DFT results

gaseous Si(SiH3)Cl3, name: trichloro(silyl)silane
functional: B2GP-PLYP-D3(BJ)//ωB97X-D3(BJ)
remark: not checked against measurements
adiabatic electron affinity: 0.54 eV
anion vertical detachment energy: 2.73 eV

(010) 180° domain wall in orthorhombic Pca21 Hf0.875Ti0.125O2, opposite tetragonal pattern on the two sides, polar layers in registry, local Pbca structure, one random alloy configuration, 168-site supercell
functional: PBEsol on r2SCAN+rVV10 geometries
remark: not checked against measurements
wall energy: -16 mJ/m²
mean barrier for the wall to move one step, held flat (with oxygen crossing the cation plane): 215 mJ/m²

gaseous Ru(CO)3(tBu-dad), name: tricarbonyl(1,4-di-tert-butyl-1,4-diazabutadiene)ruthenium
functional: PBE0-D3(BJ)//ωB97X-D3(BJ)
remark: not checked against measurements
vertical ionization energy: 6.33 eV
adiabatic ionization energy: 6.10 eV
vertical electron affinity: 0.69 eV
adiabatic electron affinity: 1.21 eV
anion vertical detachment energy: 1.58 eV

amorphous indium gallium zinc oxide with an atomic ratio of In:Ga:Zn = 1:3:2, O atom (neighbours Ga at 1.85 Å (which has 4 O), Ga at 1.93 Å (4 O), Zn at 1.97 Å (4 O); 3.58 Å from the defect) at an O vacancy holding one H (charge -1; as H on metal; the missing O was bonded to 2 In and 1 Ga; nearest metals Ga at 1.8 Å, In at 1.8 Å, In at 2.0 Å, Ga at 3.2 Å and Ga at 3.2 Å)
functional: HSE06 ΔSCF on r2SCAN geometries
remark: not checked against measurements; a learned potential made the glass; it may ionize in a larger cell; metals trap two of the electrons, and in HSE06 such forms are almost never as stable as charge +1; without the cell's charged background, about 0.2 eV higher per unit of positive charge
core-level O 1s binding-energy shift (relative to its element's mean in the defect-free film): 0.02 eV

gas-phase reaction SiH3(OEt) → SiH4 + MeCHO
functional: r2SCAN-D4//PBE0-D3(BJ)
remark: not checked against measurements
activation enthalpy at 298 K (one step): 275.0 kJ/mol

overall reaction MoF5(g) + (13/4) SiH3Cl(g) = MoSi2(s) + (5/4) SiF4(g) + (13/4) H2(g) + (13/4) HCl(g)
functional: ωB97M-V with measured sublimation enthalpies and rev-vdW-DF2's formation energy of the solid
remark: this method missed its lab check
reaction enthalpy at 298 K: -6.59 eV

initially bare amorphous Al2O3, after adsorbing 0.9 HF per nm², 1.11 nm² cell
functional: r2SCAN+rVV10
remark: a rebuilt layer, which a real surface needn't reach; one patch of a glass that a learned potential made
mean Bader charge before the modification (surface Al bonded to 1 F of the added atoms): 2.56 e
mean Bader charge after the modification (surface Al bonded to 1 F of the added atoms): 2.60 e
mean length of the intact back bonds to O before the modification (surface Al bonded to 1 F of the added atoms): 1.725 Å
mean length of the intact back bonds to O after the modification (surface Al bonded to 1 F of the added atoms): 1.773 Å

neutral F atom interacting with a neutral Cu atom in vacuum, lowest-energy electronic solution found
functional: scalar-relativistic r2SCAN
highest occupied orbital energy (0.45 Å apart): -7.89 eV
highest occupied orbital energy (0.5 Å apart): -7.95 eV
highest occupied orbital energy (0.6 Å apart): -6.92 eV
highest occupied orbital energy (0.7 Å apart): -6.21 eV
highest occupied orbital energy (0.8 Å apart): -5.94 eV
highest occupied orbital energy (0.9 Å apart): -5.95 eV

cubic copper (Cu) [Fm-3m], I–vacancy complex, I coordination: 12 Cu, incl. E_f(vacancy), I source: HI, H2 released
functional: r2SCAN+rVV10 on rescaled r2SCAN geometries
remark: not checked against measurements
solution energy (without zero-point energy): 2.89 eV
solution energy (with zero-point energy from r2SCAN): 2.90 eV

C15 Al2La
functional: GGA-PBEsol
remark: not checked against measurements
electron-phonon coupling constant λ: 0.644
transport electron-phonon coupling constant λ_tr: 0.623
logarithmic average phonon energy ω_log: 14.4 meV

cubic molybdenum (Mo) [Im-3m], biaxial tension, ε_xx = ε_yy, σ_zz = 0, z ⊥ (100)
functional: r²SCAN
strain normal to the plane (at 0.8% biaxial strain): -0.5 %
strain normal to the plane (at 2% biaxial strain): -1.2 %
strain normal to the plane (at 4% biaxial strain): -2.4 %
strain normal to the plane (at 6% biaxial strain): -3.6 %
strain normal to the plane (at 8% biaxial strain): -5.1 %
strain normal to the plane (at 8.5% biaxial strain): -5.8 %

chlorine substituting for oxygen in amorphous InGaZnO4 generated with a cooling rate of 270 K/ps, charge -1, as a chloride ion, with two electrons trapped near it, with Cl bonded to Zn at 2.27 Å
functional: r²SCAN
remark: a learned potential made the glass
highest harmonic wavenumber of the defect's atoms, with the host held: 255 cm-1
Bader charge of that Cl: -0.69 e

F_O in amorphous In-Ga-Zn-O (In:Ga:Zn = 4:1:1), mean value over the sites
functional: HSE
remark: a learned potential made the glass; not checked against measurements; the sites that gave a value needn't be typical
reaction energy of filling the O vacancy (negative if favourable) (from ½F2, charge 0 when empty and +1 when filled, Fermi level at the conduction band minimum): -4.72 eV
reaction energy of filling the O vacancy (negative if favourable) (from ½F2, charge +2 when empty and +1 when filled, Fermi level at the conduction band minimum): -3.99 eV

the gas-phase ion-pair formation e⁻ + CF2Br2 → CFBr2⁺ + F⁻ + e⁻
functional: ωB97M-V//ωB97X-D3(BJ)
remark: not checked against measurements
thermochemical threshold energy at 0 K: 9.49 eV

gaseous Ta(O)Me3⁻, doublet, anion of: trimethyloxotantalum
functional: ωB97X-D3(BJ)
largest C-Ta-O angle: 115 degrees

gaseous MoOCl(NEt2), name: chloro(diethylamido)oxomolybdenum
functional: ωB97M-V//ωB97X-D3(BJ)
remark: a ground state's spin is unsure; spin-contaminated
Mo 4d share of the orbital emptied by vertical ionization: 42 %
N 2p share of the orbital emptied by vertical ionization: 30 %
O 2p share of the orbital emptied by vertical ionization: 8 %
H 1s share of the orbital emptied by vertical ionization: 7 %
Cl 3p share of the orbital emptied by vertical ionization: 5 %
root-mean-square radius of the orbital emptied by vertical ionization: 1.9 Å

Langmuir–Hinshelwood step AlCl(a) + H(a) → Al(a) + HCl(a) on the (111) face of Rh
functional: r2SCAN+rVV10//rev-vdW-DF2
remark: this method puts whole depositions too far uphill; the slab's lower magnetic state isn't used
reaction energy (each species adsorbed separately): 2.21 eV

amorphous SiO2 with one added Ge atom, q = +1, midgap Fermi level, mean over the most stable site in each supercell
functional: PBEsol on r2SCAN geometries
remark: not checked against measurements; a learned potential made the glass
solution energy (against bulk Ge): 2.88 eV
solution energy (against a free Ge atom): -1.27 eV

SnMo6Se8 [R-3], r2SCAN structure
functional: r2SCAN + spin-orbit coupling + Boltzmann transport with a constant relaxation time
remark: the same calculation in r2SCAN missed its lab check on Hall coefficients for a constant mean free path; the mean Hall coefficient's sign depends on the scattering that is assumed
ordinary weak-field Hall coefficient at 295 K (negative if electron-like) (field along a): -4.86 ×10⁻¹⁰ m³/C
ordinary weak-field Hall coefficient at 295 K (negative if electron-like) (field along c): -19.5 ×10⁻¹⁰ m³/C
ordinary weak-field Hall coefficient at 295 K (negative if electron-like) (averaged over directions): -9.74 ×10⁻¹⁰ m³/C

amorphous Ga-Zn-O with Ga:Zn = 5:1, Ga atom (neighbours O at 1.89, 1.89, 1.91 and 1.93 Å; nearest metal Ga at 3.03 Å; 4.75 Å from the defect) at an O vacancy (charge +1; the missing O was bonded to 2 Ga and 1 Zn; nearest metals Ga at 1.7 Å, Ga at 2.5 Å, Zn at 2.8 Å, Ga at 3.4 Å and Ga at 3.6 Å)
functional: HSE06 on r2SCAN geometries
remark: a learned potential made the glass; it may ionize in a larger cell; this form is never the stable one in HSE06
net s spin on the atom (in its PAW sphere): 0.037 electrons
net p spin on the atom (in its PAW sphere): 0.031 electrons
net d spin on the atom (in its PAW sphere): 0.013 electrons

gaseous Mo(CO)3(PMe3), name: tricarbonyl(trimethylphosphine)molybdenum
functional: ωB97X-D3(BJ)
zero-point energy: 3.834 eV

beta-silicon nitride, N interstitial, most stable geometry for each charge state
functional: r²SCAN
remark: not checked against measurements
lowest principal value of the elastic dipole (positive if it expands the crystal) (charge +1, Fermi level at the valence band top): 9.3 eV
middle principal value of the elastic dipole (positive if it expands the crystal) (charge +1, Fermi level at the valence band top): 18.0 eV
highest principal value of the elastic dipole (positive if it expands the crystal) (charge +1, Fermi level at the valence band top): 27.8 eV

Pca2₁ ZrO2 with an uncompensated oxygen-vacancy concentration of 6.25% of the O sublattice, Zr32O60 supercell, zero stress
functional: GGA-PBEsol
remark: not checked against measurements
mean static permittivity (at fixed strain): 26.2
mean optical permittivity: 6.75
static permittivity along the long axis a (at fixed strain): 23.6
static permittivity along b (at fixed strain): 28.1
static permittivity along the polar axis c (at fixed strain): 27.0

interstitial fluorine in amorphous indium gallium oxide (In:Ga = 3:1), site occupied as fluoride at defect charge -1, F shared by two In cations 2.20 and 2.24 Å away, electron chemical potential at the CBM, ½F2 reference state
functional: HISS
remark: a learned potential made the glass; not checked against measurements; one site in one model
formation energy (charge -1): -3.63 eV

zincite (zinc(II) oxide), complex formed by the H interstitial and a substitutional Li impurity at the Zn site, charge 0, C3v symmetry, atom: the defect's H, with 1 O as neighbours
functional: r²SCAN
distance H···O (to the nearest acceptor that the O-H faces): 2.59 Å
distance O···O (to the nearest acceptor that the O-H faces): 3.34 Å
angle O-H···O (to the nearest acceptor that the O-H faces): 135 degrees

aqueous conversion of [Zr(H3SiO4)(OH)(H2O)6]²⁺ (dodecahedral, singlet, ligand bound by 1 O, protonated at O ×3) to [Zr(H3SiO4)(OH)(H2O)5]²⁺ (pentagonal bipyramidal, singlet, ligand bound by 1 O, protonated at O ×3), balanced by liquid water; ligand, in any protonation state: silicate
functional: r2SCAN-D4/SMD//B3LYP-D4 with no outer waters
remark: not checked against measurements
standard Gibbs energy change at 25 °C: -4.2 kJ/mol

amorphous In-Ga oxide (In:Ga = 1:2), Ga atom (bonded to 4 O; to 5 O without the defect; 3.53 Å from the defect) at an O vacancy (charge 0; the missing O was bonded to 1 In and 2 Ga; nearest metals Ga at 1.6 Å, Ga at 1.8 Å, In at 2.2 Å, Ga at 3.2 Å and Ga at 3.5 Å)
functional: r²SCAN
remark: such values missed their lab check; a learned potential made the glass
quadrupole coupling C_Q of ⁷¹Ga: -27.0 MHz
field-gradient asymmetry η: 0.46

gaseous InFBr2⁻, doublet, anion of: dibromofluoroindium
functional: ωB97X-D3(BJ)
harmonic wavenumber (mode 1 of 6 in ascending order): 54 cm-1
harmonic wavenumber (mode 2 of 6 in ascending order): 103 cm-1
harmonic wavenumber (mode 3 of 6 in ascending order): 107 cm-1
harmonic wavenumber (mode 4 of 6 in ascending order): 203 cm-1
harmonic wavenumber (mode 5 of 6 in ascending order): 217 cm-1
harmonic wavenumber (mode 6 of 6 in ascending order): 495 cm-1

ferroelectric LiNbO3 [R3c], H on O's site, in the growth that favours it most, with chemical potentials relative to the elements of -0.71 eV for H and -3.56 eV for O
functional: r2SCAN with HSE06 band edges
remark: not checked against measurements
formation energy with Fermi level at valence band top (charge +3): -8.41 eV
formation energy with Fermi level at valence band top (charge +1): -2.33 eV
formation energy with Fermi level in mid gap: -0.86 eV

AsHBr⁻ + H dissociation channel of electron attachment to an isolated AsH2Br molecule
functional: r2SCAN-D4//ωB97X-D3(BJ)
remark: not checked against measurements
thermochemical threshold energy at 0 K: 1.35 eV

diamond-cubic germanium [Fd-3m], substitutional Gd dopant
functional: DD-RSH-CAM
remark: this method missed its lab check
lowest stable charge: -1 e

amorphous In-Zn oxide (In:Zn = 1:2), Zn atom (bonded to 4 O; 2.23 Å from the defect) at an O vacancy (charge +2; the missing O was bonded to 1 In and 3 Zn; nearest metals Zn at 2.0 Å, Zn at 2.2 Å, In at 2.4 Å, Zn at 2.7 Å and Zn at 3.3 Å)
functional: r²SCAN
remark: not checked against measurements; a learned potential made the glass; includes a lasting rearrangement of the glass; without the cell's charged background, about 0.2 eV higher per unit of positive charge; with the core hole its sign may differ
initial-state Zn 1s binding-energy shift (relative to its element's mean in the defect-free film): 0.12 eV
initial-state Zn 1s binding-energy shift (relative to the same atom without the defect): 0.21 eV